According to r2SCAN+U, the (201) face of FeLi2Br4 in Cmmm, orthorhombic (top layer Br, then Li2FeBr2) has a filled surface-state position with respect to the VB maximum of 0.14 eV, a depth of empty surface states below the conduction band minimum of 0.17 eV and a mean tensile surface stress (τ_11 + τ_22)/2 of 0.4 N/m.

At the r2SCAN with HSE06 band edges level, a S-on-Bi antisite defect (S_Bi) in Cu3BiS3 in P212121, orthorhombic (remark: further charges may be stable) shows an unpaired electron number in the q = -1 state of 0.00, an unpaired electron number in the q = -2 state of 1 and an unpaired electron number in the q = -3 state of 0.00.

At the r2SCAN+rVV10 with HSE06 band edges level, interstitial Ni (Ni_i) in 2H-MoS2 (remark: further charges may be stable) shows an unpaired electron number in the q = +1 state of 1 and an unpaired electron number in the q = 0 state of 0.00.

According to r2SCAN with HSE06 band edges, interstitial C in cubic Y2O3 in Ia-3 has a (+2/+1) level relative to the valence band maximum of 3.00 eV, a (+2/+1) level's depth below the conduction band minimum of 2.65 eV, a (+1/0) level relative to the valence band maximum of 3.55 eV, a (+1/0) level's depth below the conduction band minimum of 2.10 eV, a (0/-1) level relative to the valence band maximum of 3.72 eV and a (0/-1) level's depth below the conduction band minimum of 1.93 eV.

According to r2SCAN, the (011) face of Ir2Mg2Ge in Immm, orthorhombic (top layer a half-occupied layer of Ge, then Ir) has an outward displacement of the outermost Ge atoms relative to the slab centre of -0.18 Å.

According to r2SCAN+rVV10 with HSE06 band edges, a Sn-on-S antisite defect (Sn_S) in 4H-SnS2 in P63mc, hexagonal (site 2a at 0 0 0.12) (remark: further charges may be stable) has a zero-phonon energy for hole capture at a centre of charge +2 of 1.43 eV, a relaxation energy for hole capture in charge state +2 of 0.48 eV, an average phonon energy for hole capture in charge state +2 of 24 meV, a S (Huang–Rhys, lower bound) for h⁺ capture at q = +2 of 19.8, a classical hole capture barrier (q = +2) of 0.46 eV and a luminescence peak if a centre of charge +2 captures a hole radiatively of 0.95 eV.

According to r2SCAN with HSE06 band edges, interstitial H in Bi3InMo2O12 in C2/c has a zero-phonon energy for hole capture at a centre of charge 0 of 3.00 eV, a relaxation energy for hole capture in charge state 0 of 0.83 eV, an average phonon energy for hole capture in charge state 0 of 78 meV, a S (Huang–Rhys, lower bound) for h⁺ capture at q = 0 of 10.7, a classical hole capture barrier (q = 0) of 1.40 eV and a luminescence peak if a centre of charge 0 captures a hole radiatively of 2.16 eV.

At the r2SCAN with HSE06 band edges level, a Ge monovacancy (V_Ge) in HgAg2GeS4 in I-42m, tetragonal (in the growth that favours it most) (remark: further charges may be stable) shows a defect formation energy at mid-gap of 1.75 eV.

According to r2SCAN+rVV10 with HSE06 band edges, a Br monovacancy (V_Br) in InBr3 in R-3, rhombohedral has a (+1/-1) level relative to the valence band maximum of 2.76 eV and a (+1/-1) level's depth below the conduction band minimum of 1.05 eV.

According to r2SCAN with HSE06 band edges, a Ru substitutional on Y (Ru_Y) in YAG (Al5Y3O12) has a (+3/+2) level relative to the valence band maximum of 0.30 eV, a (+3/+2) level's depth below the conduction band minimum of 5.96 eV, a (+2/+1) level relative to the valence band maximum of 1.38 eV, a (+2/+1) level's depth below the conduction band minimum of 4.88 eV, a (+1/0) level relative to the valence band maximum of 2.53 eV and a (+1/0) level's depth below the conduction band minimum of 3.72 eV.

At the r2SCAN with HSE06 band edges level, interstitial H (H_i) in La2SiO5 in C2/c, monoclinic (in the growth that favours it most) shows a defect formation energy at mid-gap of 0.66 eV.

At the r2SCAN with HSE06 band edges level, a Sn substitutional on In (Sn_In) in In2Cu2TeS3 in C2, monoclinic shows an unpaired electron number in the q = +1 state of 0.00, an unpaired electron number in the q = 0 state of 1 and an unpaired electron number in the q = -1 state of 0.00.

According to r2SCAN+rVV10, the (001) face of RuBiO5 in P1, triclinic (top layer O, then 2 O, from the bulk band edges) has an electron affinity χ of 6.69 eV.

At the HSE06 level, the (001) face of In2BaAs2 in P2/m, monoclinic (top layer Ba, then In, from the bulk band edges) shows a valence band maximum below the vacuum level of 3.47 eV.

According to r2SCAN, the (001) surface of Ca4GeN4 in P-1 (ending in Ca over CaN, from the bulk band edges) has an electron affinity χ of 0.57 eV.

According to r2SCAN+rVV10 with HSE06 band edges, a Mg substitutional on Na (Mg_Na) in SmNaSe2 in R-3m, rhombohedral (in the growth that favours it most) has a defect formation energy at mid-gap of -0.54 eV.